DFT results

Crystal & Symmetry & Case & Method & Result \\
\hline
W$_{4}$Ta & I4/m & - & PET-OMat-S (machine-learned potential) & cell volume per atom 16.5 Å³/atom \\
AlW$_{4}$Se$_{8}$ & F$\bar{4}$3m & Br substituting for Se (Br$_{\mathrm{Se}}$) (4-fold site), site fraction 1/16 & DFT-PBEsol & energy of substitution 0.43 eV \\